Calculated properties

compound; symmetry; case; functional; result
PaIr3; P4/mmm; under +2.4% of biaxial strain in the (001) plane; GGA-PBEsol; "length of lattice vector a 4.134 angstrom; length of lattice vector c 3.955 angstrom"
Sn2CdO3; C2/m; -; r2SCAN+D3(BJ); "length of lattice vector a 9.892 angstrom; unit-cell parameter b 5.471 angstrom; length of lattice vector c 8.411 angstrom"